Simulation summary

reaction NH3* → NH2* + H* on Ru(0001) precovered with 1.3 dmpd per nm², 1.59 nm² cell, dmpd: 2,4-dimethylpentadienyl by rev-vdW-DF2 (remark: this method missed its lab check on clean surfaces' barriers; the clean surface's cell may differ in width) → coverage-induced shift of the transition-state energy from its clean-surface value, both relative to the gas phase 0.19 eV
transfer of one hydrogen atom from N2H4* to the surface, leaving NH2NH*, on Mo(110) initially covered with 1.7 Cp rings/nm², 1.75 nm² cell by RPBE//rev-vdW-DF2 (remark: the clean surface's cell may differ in width) → coverage-induced shift of the transition-state energy from its clean-surface value, both relative to the gas phase 0.30 eV